Calculated properties

LDA run on hexagonal diamond Sn (P63/mmc), (0001) surface, 7.6 Å film, hydrogen-capped finished: E_vac − E_CBM = 4.51 eV
PBE run on goethite (HFeO2) (Pnma), neutral H vacancy, 32-atom cell finished: mean outward NN displacement Δr around the defect = 0.143 Å, maximum host-atom displacement Δr_max = 0.241 Å
PBE run on monoclinic zirconium(IV) oxide, substitutional tantalum impurity at the zirconium site, Ta doping level: 25% (remark: doubtful) finished: total spin moment per cell = 0.103 μ_B, highest spin magnetic moment among all atomic sites = 0.025 μ_B
optB86b-vdW run on MoTaS4 (P-6m2), neutral antisite molybdenum on the tantalum sublattice, 24-site supercell, all Δμ = 0 relative to the elemental phases (remark: doubtful: it includes the strain energy of another functional's geometry) finished: defect formation energy = 0.36 eV
PBEsol run on CdZnS2 (P3m1), Te substituting for S (next to 1 Cd and 3 Zn), 1 in 18 finished: ΔE_sub = 0.72 eV
PBE run on Al3As2Bi (100) (I-4m2), 10.4-Å-thick slab finished: E_vac − E_CBM = 4.43 eV
LDA run on FePSe3 (R-3) (remark: doubtful: it includes the strain energy of another functional's geometry) finished: formation energy = -0.21 eV per atom
PBE run on TaTiSi4 (110) (F222), 6.3-Å-thick slab finished: vacuum work function = 4.21 eV
PBEsol run on Al5PtCuNi2Ir (Cm) finished: density = 8.381 g cm⁻³, mean nearest-neighbor separation = 2.458 Å, a-axis lattice constant = 11.86 Å, lattice constant b = 4.020 Å, length of lattice vector c = 6.903 Å, β (conventional cell) = 122.2 deg
PBE run on Fe4CrB2Si (I4/mcm) finished: mean density of states in a window of roughly ±0.4 eV centred on EF = 0.915 states/eV per atom, spin polarization near the Fermi level = -16.05 %, highest spin magnetic moment among all atomic sites = 1.406 μ_B
PBEsol run on ordered Si0.5Ge2.5N4 (I-4) finished: isotropic aggregate VP = 7.976 km s⁻¹, transverse acoustic velocity vT in polycrystalline form = 4.429 km s⁻¹, Debye characteristic temperature from elastic data = 660.3 K
HSE06 run on zinc-blende boron monophosphide (110), 20.8-Å-thick slab finished: ionisation energy = 6.01 eV
MACE-MPA-0 (machine-learned potential) run on AlSc2GaO6 (R3) finished: Debye characteristic temperature from elastic data = 670.4 K
PBE run on GaAl3 (C2/m), Zn substituting for Ga, 1 in 9 finished: a-axis lattice constant = 9.541 Å, lattice constant b = 2.868 Å, length of lattice vector c = 5.018 Å, mean dopant-site bond length (CN = 12) = 2.863 Å, change in average atomic volume = -0.446 %
PBE run on SnTi2HfY4O14 (C2/m) finished: formation energy = -3.23 eV per atom
AM05 run on WGeSi (I4mm), substitutional zinc impurity at the germanium site, on 1 of 9 sublattice sites (remark: doubtful: it includes the strain energy of another functional's geometry) finished: ΔE_sub = 0.40 eV